Zn4S3Te [P3m1] / PBEsol / C33: 132.9 GPa / C44: 24.72 GPa / Poisson's ratio νH in the Hill approximation: 0.306 / speed of sound (longitudinal, polycrystalline): 4.802 km/s / polycrystalline transverse sound velocity: 2.539 km/s / Debye temperature (elastic): 304.9 K
GeSn₂N₄ [P2₁/m, No. 11], applied [100]–[010] shear of +1.8% / PBEsol (remark: without LO-TO splitting) / maximum zone-center phonon frequency (no LO-TO splitting): 833 cm^-1
La₄O₃Te₃ [P2/m, No. 10] / MACE-MPA-0 (machine-learned potential) / ΔHf: -2.28 eV/atom
WPI [P-6m2], at 2 GPa / PBE+D3(BJ) / lattice parameter a: 3.305 Å / unit-cell edge length c: 12.11 Å / crystal density: 9.909 g/cc / average nearest-neighbour interatomic distance: 2.608 Å / shortest W nearest-neighbour distance: 2.431 Å / longest W bond length in the first coordination shell: 2.785 Å